According to HSE06 hybrid DFT, WMn$_2$AlB$_4$ [Pmmm] (remark: doubtful; without LO-TO splitting) has a top optical phonon of 877 cm⁻¹.
According to MACE-MPA-0 (machine-learned potential), Fe$_3$CoPtNi$_7$ [Pmmm] (remark: without LO-TO splitting) has a top optical phonon of 262 cm⁻¹.
At the MACE-MPA-0 (machine-learned potential) level, Ir2NiAg3 [C2/m] (remark: without LO-TO splitting) shows a top optical phonon of 203 cm⁻¹.
According to DFT (PBEsol), Ba$_3$Mg$_2$Cu$_2$As$_4$ [P$\bar{3}$m1] (remark: without LO-TO splitting) has a top optical phonon of 281 cm⁻¹.
At the PBEsol+D3(BJ) level, GaBP$_2$ [P$\bar{4}$m2] (remark: without LO-TO splitting) shows a top optical phonon of 686 cm⁻¹.
At the DFT (PBEsol) level, Fe$_2$AgAl$_3$ [P4/mmm] (remark: without LO-TO splitting) shows a top optical phonon of 345 cm⁻¹.
At the rVV10 level, C$_{22}$H$_{18}$N$_2$O$_2$S$_4$ [P2$_1$/c] (at 2 GPa) (remark: without LO-TO splitting) shows a top optical phonon of 3131 cm⁻¹.
At the PET-OMat-S (machine-learned potential) level, Mo$_2$TiSi$_2$C$_5$ [P3m1] (remark: without LO-TO splitting) shows a top optical phonon of 756 cm⁻¹.
At the DFT (PBEsol) level, L10 CoPd (remark: without LO-TO splitting) shows a top optical phonon of 235 cm⁻¹.
According to DFT (PBEsol), Al$_2$BAs$_3$ [Imm2] (+2.25% shear strain between [001] and [100]) (remark: without LO-TO splitting) has a top optical phonon of 598 cm⁻¹.
According to DFT (PBEsol), Fe$_5$Ir$_4$ [I4/mmm] (remark: not the ground state; without LO-TO splitting) has a top optical phonon of 266 cm⁻¹.
At the DFT (PBEsol) level, Zn$_3$Al$_2$O$_6$ [R3m] (remark: without LO-TO splitting) shows a top optical phonon of 725 cm⁻¹.
According to PET-MAD-S 1.6+D3(BJ) (machine-learned potential), urea phase IV (CH$_4$N$_2$O) (remark: without LO-TO splitting) has a top optical phonon of 3602 cm⁻¹.
At the MACE-MPA-0 (machine-learned potential) level, Sc$_3$Ru$_2$Pt [P4/mmm] (remark: without LO-TO splitting) shows a top optical phonon of 281 cm⁻¹.
According to r2SCAN+D3(BJ), C$_4$H$_{11}$NO$_2$Te [Pmn2$_1$] (at 1.5 GPa) (remark: without LO-TO splitting) has a top optical phonon of 3379 cm⁻¹.
At the r2SCAN+D3(BJ) level, C8H5NiS5 [P21] (remark: without LO-TO splitting) shows a top optical phonon of 3254 cm⁻¹.